Computed values

A neutral Sc-on-Sr antisite in Sr2ScTiO6 (C2/m) (30-atom cell) was studied in r²SCAN, where its N(E) within ~0.4 eV of EF equals 0.348 states/eV per atom, its DOS spin polarization near EF equals -32.65 %, its total spin moment per cell equals 1.994 μ_B and its largest on-site spin moment equals 0.436 μ_B.
Within OFR2, CaGa2Ge (calcium gallium germanide) (#123) is found to have a N(E) within ~0.4 eV of EF of 0.417 states/eV per atom.
intermetallic Co2Ni3Cu (#164) was studied in GGA-PBEsol, where its N(E) within ~0.4 eV of EF equals 1.221 states/eV per atom, its DOS spin polarization near EF equals -62.06 %, its isotropic shear modulus μ (Hill approximation) equals 101.3 GPa, its E_VRH equals 264.0 GPa, its second-order elastic constant C11 equals 396.2 GPa and its second-order elastic constant C12 equals 161.6 GPa.
IrLi2Br2Cl4 (#2) was studied in rev-vdW-DF2, where its N(E) within ~0.4 eV of EF equals 0.652 states/eV per atom and its energy relative to the composition-weighted average of Li2IrCl6 and Li2IrBr6 in their R-3 forms equals -0.806 meV per atom.
In-site Zn (Zn_{In}) (7-fold site) in intermetallic Au5In3 (#63) (1-in-12 replacement) was studied in GGA-PBEsol, where its N(E) within ~0.4 eV of EF equals 0.320 states/eV per atom.
Ge-site Al (Al_{Ge}) (site 2 of 3) in La2PdAu3Ge4 (lanthanum palladium gold germanide) (#115) (1-in-16 replacement) was studied in r²SCAN, where its N(E) within ~0.4 eV of EF equals 0.409 states/eV per atom.
Within GGA-PBEsol, neutral He at an interstitial site (He_{i}) in intermetallic ScHfIrCo (#216) (32-atom supercell) is found to have a N(E) within ~0.4 eV of EF of 0.605 states/eV per atom, a DOS spin polarization near EF of 2.38 %, a total spin moment per cell of 5.066 μ_B and a largest on-site spin moment of 0.941 μ_B.
The (100) face of intermetallic TiCu2 (#63) (d_slab = 7.9 Å) was studied in r²SCAN+D3(BJ)-ATM, where its N(E) within ~0.4 eV of EF equals 1.013 states/eV per atom.